DFT results

monoclinic Sr3P14 [P21/c]
functional: r2SCAN + SOC
undoped Seebeck coefficient along the best-conducting direction at 900 K: -864 μV K⁻¹
undoped Seebeck coefficient along the second-best conducting direction at 900 K: -348 μV K⁻¹

hexagonal YZn3N3 [P63/mmc]
functional: HSE06 + SOC
Seebeck coefficient along a at zero doping and T = 900 K: -486 μV K⁻¹
intrinsic Scc(900 K): -1013 μV K⁻¹

orthorhombic Ag2HgSnSe2S2 [Fmm2]
functional: HSE06 + SOC
intrinsic Scc(300 K): -795 μV K⁻¹
intrinsic Scc(600 K): -408 μV K⁻¹
intrinsic Scc(900 K): -276 μV K⁻¹

MoNiP2 [P63/mmc]
functional: r2SCAN + SOC
remark: The undoped crystal's own electrons and holes change the coefficient by 10 μV/K or more up to 10²¹ per cm³ at 300 K, up to 10²¹ at 600 K and up to 10²¹ at 900 K, and the second set's often at heavier doping and lower temperature too. Those values, of which some even have their sign reversed, hang on the overlap, and on giving electrons and holes the same relaxation time. r2SCAN can close a real gap. HSE06 gives these bands no gap
intrinsic S at 300 K: -1 μV K⁻¹
intrinsic S at 600 K: -3 μV K⁻¹
intrinsic S at 900 K: -5 μV K⁻¹

trigonal WMoS4 [P-3m1]
functional: HSE06 + SOC
Seebeck coefficient along a at zero doping and T = 600 K: -211 μV K⁻¹
intrinsic Scc(600 K): 213 μV K⁻¹
intrinsic Scc(900 K): 216 μV K⁻¹

monoclinic Cs3BAs2 [C2/c]
functional: r2SCAN + SOC
undoped Seebeck coefficient along the best-conducting direction at 900 K: -1024 μV K⁻¹
undoped Seebeck coefficient along the second-best conducting direction at 900 K: -1008 μV K⁻¹
intrinsic Seebeck coefficient along the least conductive principal axis at 900 K: -974 μV K⁻¹

Li3CuO3 [P42/mnm]
functional: r2SCAN + SOC
remark: The undoped crystal's own electrons and holes change the coefficient by 10 μV/K or more up to 10¹⁸ per cm³ at 900 K, and the second set's often at heavier doping and lower temperature too. Those values hang on the gap, and on giving electrons and holes the same relaxation time. r2SCAN usually makes a gap too narrow. HSE06 gives these bands a gap of 2.93 eV; The holes are so heavy that they may hop rather than move in bands, which the calculation assumes
intrinsic Scc(900 K): -351 μV K⁻¹

tetragonal Sc2Rh5GaB2 [P4/mbm]
functional: r2SCAN + SOC
remark: The undoped crystal's own electrons and holes change the coefficient by 10 μV/K or more up to 10²¹ per cm³ at 300 K, up to 10²¹ at 600 K and up to 10²¹ at 900 K, and the second set's often at heavier doping and lower temperature too. Those values hang on the overlap, and on giving electrons and holes the same relaxation time. r2SCAN can close a real gap
Seebeck coefficient along a at zero doping and T = 300 K: 38 μV K⁻¹

Sr3AlSb3 [Cmce]
functional: r2SCAN + SOC
remark: The undoped crystal's own electrons and holes change the coefficient by 10 μV/K or more up to 10¹⁹ per cm³ at 900 K, and the second set's often at heavier doping and lower temperature too. Those values hang on the gap, and on giving electrons and holes the same relaxation time. r2SCAN usually makes a gap too narrow. HSE06 gives these bands a gap of 0.83 eV
Seebeck coefficient along a at zero doping and T = 300 K: -140 μV K⁻¹
Seebeck coefficient along a at zero doping and T = 600 K: -4 μV K⁻¹
Seebeck coefficient along a at zero doping and T = 900 K: 18 μV K⁻¹

tetragonal BaCdSbF [P4/nmm]
functional: HSE06 + SOC
intrinsic S at 300 K: -364 μV K⁻¹

Bi3AsTe6 [R3m]
functional: HSE06 + SOC
Seebeck coefficient along a at zero doping and T = 300 K: -11 μV K⁻¹
Seebeck coefficient along a at zero doping and T = 600 K: -17 μV K⁻¹
Seebeck coefficient along a at zero doping and T = 900 K: -30 μV K⁻¹
intrinsic Scc(300 K): 302 μV K⁻¹
intrinsic Scc(600 K): 227 μV K⁻¹
intrinsic Scc(900 K): 173 μV K⁻¹

tungstenite (tungsten(IV) sulfide) [P63/mmc]
functional: r2SCAN + SOC
remark: The undoped crystal's own electrons and holes change the coefficient by 10 μV/K or more up to 10¹⁸ per cm³ at 900 K, and the second set's often at heavier doping and lower temperature too. Those values hang on the gap, and on giving electrons and holes the same relaxation time. r2SCAN usually makes a gap too narrow. HSE06 gives these bands a gap of 1.60 eV
Seebeck coefficient along a at zero doping and T = 600 K: -168 μV K⁻¹

orthorhombic tin(II) oxide carbodiimide [Pccn]
functional: HSE06 + SOC
intrinsic S at 900 K: -105 μV K⁻¹

Ca2Sb2O2Se3 [C2/m]
functional: HSE06 + SOC
undoped Seebeck coefficient along the best-conducting direction at 300 K: 90 μV K⁻¹
undoped Seebeck coefficient along the best-conducting direction at 600 K: -1 μV K⁻¹
undoped Seebeck coefficient along the second-best conducting direction at 300 K: -90 μV K⁻¹

MgP2 [Cmce]
functional: HSE06 + SOC
intrinsic S at 600 K: -554 μV K⁻¹

monoclinic NaAsS2 [P21/c]
functional: HSE06 + SOC
undoped Seebeck coefficient along the best-conducting direction at 900 K: -967 μV K⁻¹
undoped Seebeck coefficient along the second-best conducting direction at 900 K: -715 μV K⁻¹